Simulation summary

Q: What does r²SCAN give for a (114)-oriented surface of Sn$_3$InNb$_{12}$ (Pmmm)?
A: The E$_{vac}$ − E$_F$ is 3.99 eV.

Q: What does G₀W₀@r²SCAN give for IrY$_3$O$_6$ (R$\bar{3}$)?
A: The computed difference between the direct and fundamental G0W0 band gaps without excitonic effects is 0.00 eV.

Task: estimate the r²SCAN+rVV10 result for NbEr$_8$Eu$_7$Te$_{16}$ (R$\bar{3}$m).
Answer: volume per atom 29.9 Å3/atom

Q: What does r²SCAN give for Y$_2$Si$_3$O$_9$ (P6$_3$/mcm)?
A: The static dielectric constant is 7.8.